Calculated properties

[r²SCAN+rVV10] Rb2MgSiS4 in I-4: net magnetic moment = 0.00 μB per atom
[G0W0 from r²SCAN] RbNaTa2O6 in Fm-3m, no. 225, start: r²SCAN: least direct gap by G0W0 from r2SCAN = 3.91 eV, excess of the least direct gap over the band gap by G0W0 from r2SCAN = 0.00 eV
[r²SCAN+rVV10] Co2OF3 in P-3m1, no. 164: net magnetic moment = 0.00 μB per atom
[DFT (r2SCAN)] BaSc2OF6 in Cmcm: theoretical band gap = 5.55 eV
[DFT (r2SCAN)] ThMn4Al8 in I4/mmm, no. 139: volume = 16.0 Å³ per atom
[r²SCAN+rVV10] SnBr2 in C2/m: net magnetic moment = 0.00 μB per atom
[r²SCAN+rVV10] Ba4NBr4F in I222, no. 23: density = 4.73 g/cm³, energy above competing phases = 6 meV/atom, cohesive energy = 4.45 eV/atom
[DFT (PBE)] HfNiAl4 in Cmcm: formation energy = -0.41 eV per atom
[DFT (r2SCAN)] LaOs3B2 in P6/mmm, no spin: bulk modulus = 257 GPa
[DFT (PBE)] SrLaCrO4 in I4mm, no. 107: theoretical least direct gap = 1.61 eV
[r²SCAN+D4] Cl2·2H2O in Cm, no. 8: net magnetic moment = 0.00 μB per atom
[hybrid DFT (HSE06)] BaReO3 in Pm-3m, no. 221: theoretical least direct gap = 2.83 eV, density = 9.41 g/cm³
[DFT (r2SCAN)] LaRhN in P42/mmc, no. 131: volume = 18.0 Å³ per atom
[DFT (PBE)] Gd3GaS6 in P21/c, no. 14: volume = 22.6 Å³ per atom
[DFT (r2SCAN)] Ac7Pt4As6 in R-3m, no. 166: density = 9.67 g/cm³, energy above competing phases = 5 meV/atom, cohesive energy = 5.33 eV/atom, states at Fermi level = 0.24 per eV per atom
[r²SCAN+rVV10] Li2SiH4Cl2 in P3, no. 143: theoretical excess of a free layer's least direct gap over its band gap = 0.01 eV, depth of a free layer's highest filled level below the vacuum's = 7.61 eV, step in the vacuum level across a free layer = 0.47 eV, theoretical excess of a free layer's band gap over the crystal's = 0.30 eV, net moment of a free layer = 0 μB per nm²
[DFT (r2SCAN)] Li3Mn2SnAs in P4mm, no. 99: gain of a non-collinear order over the lowest collinear one = 0.0 meV per magnetic atom, gain of a non-collinear order with the crystal held = 0.0 meV per magnetic atom, gain of a non-coplanar order over the lowest flat or collinear one = 0.0 meV per magnetic atom, gain of the lowest order found, collinear or not, over the try's own = 0.0 meV per magnetic atom, net moment per magnetic atom with spins free to turn = 0.00 μB, magnetisation with spins free to turn = 0.00 T
[DFT (PBE)] Zr6FeGa2 in P-62m, no. 189: formation energy = -0.38 eV per atom
[DFT (r2SCAN)] VCo in Pm-3m, no. 221: largest atomic moment = 1.56 μB, magnetisation = 0.95 T, size of the spin polarisation at Fermi level = 63 %, lead of parallel spins over the best other order = 77.5 meV per magnetic atom
[hybrid DFT (HSE06)] Cs2Zn3S4 in P42/mcm: volume = 26.0 Å³ per atom
[r²SCAN+rVV10] B8 MgTe: density = 4.85 g/cm³, cohesive energy = 3.17 eV/atom [observed: MgTe (phase not stated): cohesive energy = 571 kJ/mol, or 2.96 eV per atom (heats of formation); MgTe (wurtzite, P63mc): density = 3.85 g/cm³]
[DFT (PBE)] ZrIrP in Pnma: net magnetic moment = 0.00 μB per atom
[DFT (r2SCAN)] Ba3Mn2Fe2O8 in P-4, no. 81: density = 4.90 g/cm³, cohesive energy = 5.23 eV/atom
[HSEsol] K2BaSbH in P4/mbm, no. 127: net magnetic moment = 0.00 μB per atom
[DFT (r2SCAN)] U3As2N2 in R-3m, no. 166: largest atomic moment = 2.30 μB, magnetisation = 0.51 T, size of the spin polarisation at Fermi level = 98 %, lead of parallel spins over the best other order = 25 meV per magnetic atom
[DFT (r2SCAN)] Li2Hg3 in I213: net magnetic moment = 0.00 μB per atom
[DFT (r2SCAN)] LaReRh2Si2 in Cmmm, no. 65: volume = 16.9 Å³ per atom
[r²SCAN+rVV10] NaAgHg2F6 in R3: theoretical band gap = 0.75 eV
[r²SCAN+rVV10] CsBSe3 in Cc, no. 9: formation energy = -0.70 eV per atom
[HSEsol] HfBrCl in P21/m: volume = 25.1 Å³ per atom
[DFT (r2SCAN)] Co8Pt in P-31m, no. 162: density = 10.74 g/cm³, cohesive energy = 4.83 eV/atom, states at Fermi level = 0.92 per eV per atom
[r²SCAN+U] Ca3Fe3O8 in P2/m: largest atomic moment = 3.72 μB, magnetisation = 0.34 T, size of the spin polarisation at Fermi level = 30 %, lead of parallel spins over the best other order = -113 meV per magnetic atom